compound	space group	expt.	method	remark	result
BaSnSeO6	P312, No. 149	-	SevenNet-0+D3(BJ) (machine-learned potential)	-	min. optical phonon freq. at Γ (imag. as negative) 88.50 1/cm
Ta4MoPd	P4/mmm, No. 123	-	MACE-MPA-0 (machine-learned potential)	-	elastic constant C44 69.88 GPa; Hill-averaged Poisson ratio 0.374; polycrystalline longitudinal elastic wave velocity v_l 4.570 km/s; isotropic aggregate V_S 2.050 km/s; θ_D^el 266.1 K
tungstenite (WS2)	P63/mmc, No. 194	a = 3.154 Å (2H), density = 7.51 g/cm³	r2SCAN+D3(BJ)	-	unit-cell parameter a 3.169 Å; cell length c 12.39 Å; density ρ 7.640 g/cm3; average distance from each atom to its closest neighbor 2.405 Å; minimum first-shell coordination distance d_min of W 2.405 Å; largest W–ligand distance in the first coordination shell 2.405 Å
Ga4PBi3	R3m	-	LDA	doubtful: it includes the strain energy of another functional's geometry	formation enthalpy 0.03 eV/atom